DFT results

| Compound | Space group | Method | E_form [eV per atom] | measured |
|---|---|---|---|---|
| Sc3PtZn2 | P-3m1 | r2SCAN meta-GGA | -0.74 | - |
| Mg3Hg2Se5 | I-4m2 | r2SCAN meta-GGA | -0.97 | - |
| P2Te3 | R-3m | r2SCAN+D4 | 0.20 | - |
| calcium tetraborate | Pmn21 | r2SCAN meta-GGA | -2.80 | CaB4O7 (P21/c): formation enthalpy -798.8 kcal/mol (single crystal, 298 K) |
| Ba3Al2Si2 | Immm | r2SCAN meta-GGA | -0.46 | - |
| LiPd2Sb2 | P-6m2 | r2SCAN meta-GGA | -0.40 | - |
| gadolinium chromate(V) zircon | - | r2SCAN meta-GGA | -2.79 | - |
| Sc5CN4 | I4/m | r2SCAN+rVV10 | -1.83 | - |
| CaNi7Ge12O32 | Cm | r2SCAN+U | -1.75 | - |
| ScZr2Sb | I-4 | r2SCAN meta-GGA | -0.61 | - |
| Na3CuI4 | Pmn21 | r2SCAN meta-GGA | -1.08 | - |
| Cu16In7BO32 | C2 | r2SCAN+U | -1.08 | - |
| ZnAlAsSe | R3m | r2SCAN+rVV10 | -0.72 | - |
| BaSr7Mn2Ti6O24 | Amm2 | r2SCAN+U | -3.22 | - |
| Ta3Al2N | P4132 | r2SCAN+rVV10 | -0.74 | - |
| Ba6ZrO8 | Fm-3m | r2SCAN meta-GGA | -2.99 | - |